DFT results

Formula, Space group, Theory, Result
Rb3CuZrS4, P21, DFT-r2SCAN, D_calc 3.23 g/cc; cohesive energy per atom 4.04 eV per atom
RbRuBrF5, Amm2, r2SCAN+rVV10, maximum local magnetic moment 1.56 μB; magnetization 0.00 T; energy by which FM order is favored over the best competing order -8 meV per magnetic atom
POF3, Pnma, r2SCAN+D4, average volume per atom 16 Å³/atom
Sc2Si2B, Cmmm, DFT-r2SCAN, average volume per atom 16 Å³/atom